DFT results

Al<sub>5</sub>As<sub>4</sub>GaSb<sub>2</sub> in P3m1, +5.4% [0001]/[1-100] shear strain; PBEsol; ΔE vs. the undeformed cell 6.120 meV per atom; shearing stress (τ) 1.451 GPa
CdCu<sub>2</sub>SnTe<sub>4</sub> in Ama2; r2SCAN; enthalpy of formation -0.26 eV atom⁻¹
Ga<sub>2</sub>S<sub>2</sub>Te in I4<sub>1</sub>md; LAK (remark: doubtful: the cell may not be fully relaxed); CBM effective mass 0.44 m_0
MnPd<sub>6</sub>Ta in P4/mmm, at a pressure of 10 GPa; r2SCAN; second-order elastic constant C<sub>13</sub> 192.2 GPa; second-order elastic constant C<sub>33</sub> 324.3 GPa; second-order elastic constant C<sub>44</sub> 132.8 GPa; maximum local spin moment 4.295 Bohr magnetons; ν<sub>VRH</sub> 0.314; longitudinal acoustic velocity (polycrystalline average) 5.448 km s⁻¹
Mn<sub>2</sub>SeTe in P3m1, cell parameters taken from Cd<sub>2</sub>SeTe; HISS; total magnetic moment per atom 2.50 μB/atom
COSe in R3m; HSE06+BSE; binding energy E<sub>b</sub> of the lowest-energy direct exciton 3.560 eV; energy of the lowest optically active exciton 4.077 eV
GeS<sub>4</sub>Sc<sub>2</sub> in C2/m; PBEsol; reciprocal of the direction-averaged inverse hole effective mass 0.666 m_0
NiSi<sub>4</sub>Ta<sub>2</sub>Zr in Pmm2, at a pressure of 3 GPa; PBEsol (remark: doubtful); near-Fermi-level density of states (DOS, window half-width ≈ 0.2 eV) 0.365 states/eV per atom